First-principles data

Within r2SCAN meta-GGA, an O atom (neighbours Ga at 1.86 Å (which has 3 O), Ga at 1.88 Å (4 O), In at 2.24 Å (6 O); 3.08 Å from the defect) at an O vacancy (charge +1; the missing O was bonded to 1 Ga and 2 Zn; nearest metals Ga at 1.9 Å, Zn at 2.3 Å, Zn at 2.3 Å, Zn at 3.1 Å and In at 3.7 Å) in low-density non-crystalline InGaZnO4 (mass density 5.24 g/cm³) (remark: not checked against measurements; a learned potential made the glass; this form is never the stable one in HSE06) is found to have a Fermi contact coupling A_iso of ¹⁷O of -86.0 MHz, a principal ¹⁷O HFCC (smallest in magnitude) of -76.0 MHz, a ¹⁷O hyperfine principal value (intermediate in magnitude) of -77.0 MHz and a principal value of A(¹⁷O) with the largest magnitude of -103 MHz.